DFT results

With r²SCAN, we obtain for Re at the coincidence interface between Ru(0001) and bcc Ta(110) (most stable site, one solute atom per 0.76 nm², matched at 6:5 surface cells, rotated by 19.5°, Ta strained by 0.2% and -1.8%) (remark: an idealized interface, with no sites tried inside the Ta) a distance between the rhenium solute and its closest ruthenium neighbor of 2.62 Å, a net atomic charge of the Re solute (Bader) of 0.37 e and a Voronoi cell volume of the Re solute of 13.5 Å³.